Calculated properties

Formula	Space group	System	Method	Remark	Result
GaP	F-43m	1/2[1-10](110) slip	LDA on r2SCAN geometries	not checked against measurements	unstable stacking fault energy (also relaxed sideways) 1785 mJ/m²
the reaction Ta(C2H5)F4* → TaF4* + C2H5* on Al-terminated Al3Ta(110)	-	-	rev-vdW-DF2	this method puts whole depositions too far uphill	reaction energy (each species adsorbed separately) -0.10 eV